{"compound": "silicon-I", "system": "divacancy (V2), charge +1, spin 1/2, about C2h symmetry, nucleus: Si with 4 Si at 2.35 to 2.37 Å, 3.8 Å from the atom with the most spin, mean of 2 alike", "method": "DD-PBE0 on HSE06 geometries", "remark": "the ground state is unsure; not the lowest state that a search found; the isotropic part lacks core polarization", "²⁹Si isotropic hyperfine coupling constant [MHz]": -18.3, "axial spin-dipolar term b of the ²⁹Si A-tensor (A∥ = a_iso + 2b) [MHz]": -2.69}